First-principles data

At the PET-OMat-S (machine-learned potential) level, CrTiSb [Pnma, No. 62] shows a volume of 17.5 Å³ per atom.
At the LDA level, SrTlO6Br [P312] shows an enthalpy of formation of -0.94 eV atom⁻¹.